Computed values

1. WNiP (P31m): PBEsol+DMFT largest lasting moment of a d shell in the paramagnet 0.052 μB, largest instantaneous moment of a d shell 0.990 μB
2. triclinic TaNb$_{2}$Mo$_{3}$Co$_{15}$Pt$_{3}$ (P1, No. 1): DFT (PBEsol) formation energy -0.22 eV/atom